Calculated properties

Crystal & Space group & Functional & Formation energy per atom [eV atom⁻¹] & experimental value \\
\hline
Tl3PbSe4 & Pm-3m & r²SCAN & -0.4 & - \\
lithium zirconium antimonide LiZr₅Sb₃ & P6₃/mcm, hexagonal & r²SCAN & -0.7 & - \\
Cs2Pb2Sn2O7 & P-3m1 & r²SCAN+rVV10 & -1.6 & - \\
(NF₄)(HF₂) & I4̄m2, tetragonal & r²SCAN+D3 & -0.7 & - \\
potassium indium sulfide KInS₂ & C2/c, monoclinic & r²SCAN & -1.2 & - \\
Li2PdP & R3m & r²SCAN & -0.7 & - \\
lead tantalum oxide Pb₅Ta₄O₁₅ & C2, monoclinic & HSE & -2.2 & - \\
Ca₂MgAl₃ intermetallic & R3̄m, rhombohedral & GGA-PBEsol & -0.3 & - \\
Na₂HgSiS₄ & I4̄, tetragonal & r²SCAN & -0.9 & - \\
ordered AgGaSe₁.₅S₀.₅ & C2, monoclinic & HSE & -0.6 & - \\
rhombohedral dibismuth tritelluride & R3̄m, rhombohedral & optB86b-vdW & -0.2 & formation enthalpy = -77.4 kJ/mol (298 K) \\
BaBiCuS3 & P4/nmm & GGA-PBE & -0.9 & - \\
sodium magnesium antimonide NaMgSb & P4/nmm, tetragonal & rev-vdW-DF2 & -0.5 & - \\
PdAu intermetallic & I4₁/amd, tetragonal & r²SCAN & -0.1 & - \\
Y2O2(C2O4) & C2/m & r²SCAN & -2.6 & - \\
LaSb₅O₁₂ & R3̄m, rhombohedral & r²SCAN & -1.9 & - \\
Li₂PtO₃ (lithium platinate) & C2/m, monoclinic & r²SCAN & -1.5 & - \\
lanthanum nickel tin hydride LaNiSnH₂ & P6₃/mmc, hexagonal & r²SCAN+rVV10 & -0.7 & - \\
Cs₂PtF₆ (caesium hexafluoroplatinate(IV)) & P3̄m1, trigonal & r²SCAN+rVV10 & -2.4 & - \\
mercury platinum sulfide HgPtS₂ & P2₁/c, monoclinic & HSE & -0.4 & - \\
Cs₂SbBr₆ & Fm3̄m, cubic & r²SCAN+rVV10 & -1.3 & Cs2SbBr6 (I41/amd): formation enthalpy = -268.3 kcal/mol, or -1.293 eV/atom (298 K) \\
Tl₂GeI₄ & P6̄2m, hexagonal & r²SCAN+rVV10 & -0.5 & - \\
Zn₄N₂Te & R3, rhombohedral & r²SCAN & -0.1 & - \\
silver niobium sulfide AgNbS₂ & R3̄m, rhombohedral & r²SCAN+rVV10 & -0.9 & - \\
sodium barium phosphide NaBaP & P4/nmm, tetragonal & r²SCAN+rVV10 & -1.0 & - \\
LiSiAsSe & P3m1, trigonal & r²SCAN & -0.6 & - \\
indium niobium oxide InNbO₃ & R3̄, rhombohedral & r²SCAN+rVV10 & -2.3 & - \\
AgAlSe₂ (silver aluminium diselenide) & P4̄m2, tetragonal & r²SCAN & -0.7 & - \\
B2 NiAl & Pm-3m & r²SCAN & -0.7 & formation enthalpy = -120 kJ/mol, or -0.61 eV/atom (B2) \\
nickel titanium sulfide NiTi₂S₄ & Fd3̄m, cubic & r²SCAN & -1.3 & - \\
CuAlTe2 & P-4m2 & r²SCAN & -0.4 & - \\
yttrium rhodium phosphide YRhP & P6₃/mmc, hexagonal & r²SCAN & -1.4 & - \\